r²SCAN on HSE06 geometries gives a silver–indium defect pair (Ag_Zn–In_Zn) in B4 ZnO (charge +1, spin 1/2, about C1 symmetry, nucleus: Zn with 4 O at 1.95 to 1.99 Å, 3.05 Å from the atom with the most spin) (remark: the isotropic part lacks core polarization) an isotropic hyperfine coupling constant of ⁶⁷Zn of -7.27 MHz and a ⁶⁷Zn anisotropic hyperfine constant b (A∥ = a + 2b) of 1.19 MHz.
HSE06 on r²SCAN geometries gives a Ga atom (bonded to 5 O; 2.42 Å from the defect) at interstitial H (charge -1; as H on metal; nearest metals Ga at 1.6 Å, Ga at 2.3 Å, Ga at 2.4 Å, Ga at 2.9 Å and In at 3.2 Å) in amorphous In-Ga-O with In:Ga = 1:5 (remark: such values missed their lab check; a learned potential made the glass; usually not the lowest form at this charge) a C_Q(⁷¹Ga) of 20.9 MHz.
r²SCAN+rVV10 gives a single Ta adatom on bare WC(0001), ending in W (remark: this method missed its lab check on barriers) a hopping barrier along the easiest diffusion direction of 0.424 eV.
HSE06 on r²SCAN geometries (VASP) gives Na occupying an interstitial site at a (4,1) stacking fault lying in the (0001) plane of SiC (space group #186) (4H polytype, Zhdanov numbers counted towards the Si face, charge +1) (remark: not checked against measurements; uncertain by about 0.005 eV from the potential step across the fault) a segregation energy at the lowest site near the fault centre, negative if bound, from the lower-energy side of the polar fault of 0.121 eV.
binary-encounter-Bethe (BEB) theory on Hartree-Fock orbitals with an ωB97M-V threshold gives gaseous Ru(iPrCp)2 (name: bis(isopropylcyclopentadienyl)ruthenium) (remark: not checked against measurements) a Maxwell-averaged electron ionisation rate coefficient ⟨σv⟩ at T_e = 2 eV of 2.2e-15 m³/s.
DD-r²SCAN gives a tin–hydrogen defect pair (Sn_Hf–Hᵢ) in monoclinic HfO₂ (net spin 0 μB at charge -1 and 1 μB at charge -2, in a metastable form at charge -2) (remark: one charge is never the lowest (negative U); the pair isn't bound at some charges; from an extrapolated curve; such barriers missed their lab check, and real ones can be far lower) a classical barrier for electron capture at charge state -1 (configuration-coordinate diagram) of 0.03 eV and a Marcus barrier for electron capture in charge state -1 of 0.05 eV.
PBE0-D3(BJ)/SMD//B3LYP-D4 gives the aqueous Sc(OH)F(H₂O)-NHSc(OH)₂(H₂O) + H₃PO₄ reaction (Sc–N cleavage, ScN cluster model) (3 further explicit waters, etchant at 1 mol/L, a path on which the metal first binds the new group) (remark: this method missed its lab check; the metal has fewer neighbors than in many solids, so may react far more easily than its film; the metal may hold too few waters; ωB97M-V's barriers on metals are below measured ones; forms with a further bridge, which can be much lower, were left out) a ΔG‡(25 °C, largest rise from reactants or any earlier minimum, incl. off-path) of 50.6 kJ mol⁻¹ and a log10 of the reaction rate per bond in 1/s from the Eyring equation at 25 °C with 1 M etchant of 3.9.
PBEsol on HSE06 geometries predicts that a carbon–tellurium defect pair (C_Si–Te_Si) in c-Si (charge +1, spin 1/2, about C3v symmetry, nucleus: Si with 1 C at 1.92 Å and 3 Si at 2.36 to 2.41 Å, 1.92 Å from the atom with the most spin, mean of 3 alike) (remark: sensitive to the k-mesh) has a net spin within the atom's Voronoi cell of 0.011 electrons.
HISS gives the Ga_Al defect near the Al₂O₃/In₀.₅Ga₀.₅As(001) interface with cation termination (2.0 Å into the amorphous Al2O3 from interface 2, the lower cation-terminated (001) face of In0.5Ga0.5As against Al2O3, at a site bonded to 4 O, Fermi level at the VBM of In0.5Ga0.5As, against α-Ga and fcc Al) (remark: one site in one model; includes a wider rearrangement of the stack; a hybrid's energy for a metal is a doubtful reference; not checked against measurements) an E_f (q = 0) of 2.51 eV.
r²SCAN gives phosphorus at the nitrogen position (P_N) in w-AlN (charge +4, atom: N with 1 P at 1.76 Å and 3 Al at 1.87 to 1.98 Å, 1.8 Å from the defect) (remark: metastable, as the same atoms form a lower defect) a ground-state Bader charge of N of -2.21 e and a defect-induced change in the Bader charge on nitrogen of 0.19 e.
r²SCAN predicts that Ru (space group Fm-3m) (in tension along [221], other stresses relaxed) has a lowest vibrational frequency of a small supercell strained 2.5% in tension (rigid translations removed, imaginary shown as negative) of 2.63 THz.
RPBE//rev-vdW-DF2 predicts that the reaction HCOOH* → HCO* + OH* on Rh(111) precovered with 1.9 (MeCp) per nm² (1.57 nm² cell) has a reverse activation barrier from the separately adsorbed products of 0.42 eV.
r²SCAN predicts that a vacant Si site near the boundary between SiO₂ and a Si(111) substrate (1.5 Å into the Si from interface 2, at a site bonded to 4 Si) (remark: one site in one model; a nearby site is lower; a lower state of another sort isn't counted; includes a wider rearrangement of the stack; the carrier is trapped on other atoms nearby; the same calculation in HSE06 missed its lab check) has an effective U for charge state -1 of 0.65 eV.
harmonic transition-state theory on r²SCAN+rVV10//rev-vdW-DF2 predicts that the reaction Ir(CH2CH)(C2H4)(acac)* → Ir(CH2CH)(acac)* + C2H4* on Ir(100) (acac: acetylacetonate) (remark: the same calculation in rev-vdW-DF2 missed its lab check on barriers; DFT didn't follow the whole path) has a log10(k_1/s⁻¹), forward step, T = 200 °C of 6.2, a log10(k_1/s⁻¹), forward step, T = 300 °C of 7.4, a log10(k_1/s⁻¹), forward step, T = 400 °C of 8.2 and a log10 of the reverse rate coefficient in s⁻¹ per surface site at 300 °C, for unit coverages of the reacting species of 5.8.
GGA-PBEsol predicts that the band of the antisymmetric Si-C stretch of CH3 bonded to Si (mixed with the motion of the slab's own bonds; rock of CH3 bonded to Si; 2 modes per cell) at the reacting site before the step O-SiMe3* + SiCl4 → O-SiCl3* + SiMe3Cl (earlier: SiMe3(NMe2) binds at O-H and loses NMe2 as HNMe2) on α-cristobalite SiO2(101) with 4.9 single silanols per nm² (1.6 nm² cell) (remark: such values missed their lab check in r2SCAN+rVV10; less sure, as it couples to atoms that were held) has a harmonic freq. (intensity-weighted avg.) of 671 cm-1.
r²SCAN on HSE06 geometries gives a cadmium–lithium defect pair (Cd_Ga–Liᵢ) in wurtzite GaN (charge +1, spin 1/2, about Cs symmetry, nucleus: Ga with 4 N at 1.92 to 2.00 Å and 1 Li at 2.41 Å, 5.25 Å from the atom with the most spin, mean of 2 alike) (remark: the isotropic part lacks core polarization; in a test radical the isotropic part was over 25% off the all-electron value) a ⁶⁹Ga isotropic hyperfine coupling of -20.9 MHz and a dipolar hyperfine coupling T(⁶⁹Ga) (A∥ = A_iso + 2T) of 1.92 MHz.
r²SCAN+rVV10//rev-vdW-DF2 gives Co(CH₂CHCH₂)(CO)₃* → Co(CH₂CHCH₂)(CO)₂* + CO* over CoSi(100) terminated by Co and Si, CH₂CHCH₂ precoverage 2.6 nm⁻² (1.56 nm² cell) (remark: the same calculation in rev-vdW-DF2 missed its lab check on clean surfaces' barriers; the barrier may be too high, as the path starts above the reactants' lowest state; the slab's lower magnetic state isn't used) an E_TS − E_IS, with the adsorbed reactant as initial state of 1.04 eV.
rev-vdW-DF2 gives the dissociation of adsorbed AlI₃ into adsorbed AlI₂ and I on Al/Ir-terminated IrAl(110) at a preadsorbed Ir coverage of 15.6 nm⁻² (1.02 nm² cell) a transition-state Al–I bond length for the bond being broken of 3.63 angstrom, a ν‡ (magnitude of the imaginary frequency, fixed slab) of 20 cm-1, a Bader charge on the adsorbate in the transition state (net) of 1.12 e and an E_ZPE(TS) − E_ZPE(IS) of -0.01 eV.
r²SCAN with semicore states gives a Zn atom (bonded to 4 O at 1.90 to 2.29 Å) in amorphous In-Ga-Zn oxide (In:Ga:Zn = 3:1:1) (defect-free, quenched sample 7) (remark: such values missed their lab check; a learned potential made the glass) a ⁶⁷Zn quadrupolar coupling constant C_Q of 38.8 MHz.
ωB97M-V/SMD//B3LYP-D4 gives the first transition structure for solution-phase (water) oxidation of the Si–Si linkage of Si(OH)₃–SiH₂F, a silicon cluster model, by H₂O₂ (3 further explicit waters, etchant at 1 mol/L, multistep oxidation; at this point: Si-O forms and H transfer) a Wiberg bond index of the Si–Si bond to the leaving group of 0.87, a net atomic charge of the silicon centre from intrinsic atomic orbitals of 1.48 e and a partial charge on the leaving silicon from intrinsic atomic orbital analysis of 0.82 e.
LDA predicts that a bilayer of GaSe-type Ga2SSe (S-Ga-Ga-Se from the bottom) sliding from AbbA BccB to AbbA CaaC stacking (sites lettered from the bottom, anions in capitals) (remark: not checked against measurements) has a peak interlayer shear stress (out of AbbA BccB stacking) of 329 MPa.
r²SCAN gives a free-standing 0.61 nm diameter [111] nanowire of TaC (space group Fm-3m) (20 atoms per repeat, as Ta10C10) (remark: magnetic here, unlike the bulk, perhaps spuriously) a Fermi-level DOS per atom of 0.248 states/(eV atom).
HSE06-D3(BJ)//r²SCAN+rVV10 gives the etch step *OH + *OH → *O + H2O(g) (H2O forming from OH and a neighbouring OH; once the site has reacted with 2 HCl) on amorphous Al₂O₃ (bare surface) (at a site with one O that starts bonded to H at 0.97, Al at 1.85, Al at 1.88 and Al at 2.40 Å, whose 0.97 Å bond breaks, 1.11 nm² cell) (remark: not checked against measurements; one patch of a glass that a learned potential made; the initial surface may have a lower form) a reaction barrier height of 1.44 eV and a reverse activation barrier with respect to the adsorbed final state of 0.22 eV.
r²SCAN ΔSCF on r²SCAN+rVV10 geometries gives a surface N atom (bonded to 2 Si, and to Ta of the adsorbate; 0.2 Å below the adsorbate-free surface's top heavy atom) beside intact adsorbed TaCl5 on bare (0001) face of beta-Si₃N₄ (coverage 0.67 per nm²) (remark: its lab check passed, but had no case like this; the surface is metastable, as it has a lower form; partly dissociated, with a bond stretched by over 18%) an initial-state contribution to the N 1s core-level shift relative to the substrate peak of 1.42 eV.
ωB97M-V//ωB97X-D3(BJ) gives the gas-phase ion-pair formation e⁻ + CoFCl(tmeda) → CoFCl⁻ + tmeda⁺ + e⁻ (tmeda: tetramethylethylenediamine) (remark: not checked against measurements) a thermochemical onset at 0 K of 7.20 eV.
a collision-limit estimate on PBE0-D3(BJ) predicts that the gas-phase reaction V(NtBu)(OMe)3 → V(NtBu)(OMe)2 + OMe (remark: not checked against measurements) has a maximum possible log10 k∞ at 200 °C, k∞ in s⁻¹ of -16.4, a maximum possible log10 k∞ at 300 °C, k∞ in s⁻¹ of -10.0 and a maximum possible log10 k∞ at 400 °C, k∞ in s⁻¹ of -5.6.
r²SCAN+rVV10 gives the etch step *PdCl + *Cl → PdCl2(g) (the Pd is an adatom, and takes Cl from the terrace) on Pd(111) with a terrace Cl coverage of 3.8 nm⁻² (1.05 nm² cell) (remark: r2SCAN+rVV10's magnetism here may be an artefact; the saddle may be that of another motion) a ΔZPE of the barrier of 0.00 eV.
r²SCAN+rVV10 predicts that the reaction Al-O + HF → Al-F + H-O of one molecule with one Al-O bond in MgAl₂O₄ glass (at the bond with the lowest transition state found) (remark: barely checked against measurements; a learned potential made the glass; probably about 0.2 eV too low, to judge by coupled cluster on molecules; the search is unsure in glasses with a metal; the molecule may have easier ways to react; the attacked bond doesn't fully break; a higher saddle may lie on the way; includes the molecule's move from another atom, where it may react more easily) has an E_TS − E(lowest state of the molecule beside the bond) of 0.12 eV.
LAK on r²SCAN geometries gives a Zn atom (bonded to 4 O; 3.58 Å from the defect) at interstitial H (charge -1; as H on metal; nearest metals Ga at 1.7 Å, Ga at 1.8 Å, Zn at 2.7 Å, Zn at 3.0 Å and Ga at 3.1 Å) in amorphous Ga-Zn-O with Ga:Zn = 2:1 (remark: such values missed their lab check; a learned potential made the glass; usually not the lowest form at this charge) a ⁶⁷Zn quadrupolar coupling constant C_Q of 13.3 MHz.
LAK ΔSCF on r²SCAN geometries gives a Ga atom (with a share of the trapped electrons; neighbours O at 1.83, 1.92 and 1.94 Å; nearest metal Zn at 2.35 Å; 3.32 Å from the defect) at interstitial H (charge -1; as a hydroxyl; nearest metals Zn at 2.5 Å, Ga at 2.6 Å, Ga at 2.6 Å, Zn at 2.7 Å and Zn at 2.9 Å) in amorphous Ga-Zn-O with Ga:Zn = 1:1 (remark: not checked against measurements; a learned potential made the glass; metals trap two of the electrons; without the cell's charged background, about 0.2 eV higher per unit of positive charge) a Ga 2p core-level shift (CLS) from the mean Ga binding energy in the pristine film of -0.91 eV.
DD-PBE0 on HSE06 geometries predicts that palladium at the magnesium position (Pd_Mg) in MgO (space group #225) (charge 0, spin 1, about Oh symmetry, nucleus: Mg with 6 O at 2.04 to 2.11 Å, 4.24 Å from the atom with the most spin, mean of 6 alike) (remark: the isotropic part lacks core polarization) has an A_iso(²⁵Mg) of -1.61 MHz and a ²⁵Mg axial hyperfine parameter b (A∥ = a + 2b) of -0.23 MHz.
r²SCAN gives a Ga atom (bonded to 4 O; 3.71 Å from the defect) at interstitial H (charge +1; as a hydroxyl; nearest metals Zn at 2.4 Å, Zn at 2.4 Å, Zn at 2.4 Å, Zn at 2.6 Å and In at 2.7 Å) in amorphous In-Ga-Zn oxide (In:Ga:Zn = 1:1:4) (remark: such values missed their lab check; a learned potential made the glass; includes a lasting rearrangement of the glass) a C_Q(⁷¹Ga) of -13.2 MHz and an asymmetry η_Q of the quadrupole coupling tensor of 0.60.